First-principles data

free-standing TiO2 in the rutile structure (P42/mnm, (100) slab, thickness = 2 cation layers) (bare) was studied in one-shot HSE06 on r²SCAN+rVV10 orbitals and geometries (remark: not checked against measurements; the film left that phase as it relaxed, and what it became depends on the search; these methods wrongly put other TiO2 phases below rutile), where its excess energy over the rutile-type (P42/mnm) bulk crystal equals 575.5 meV per cation.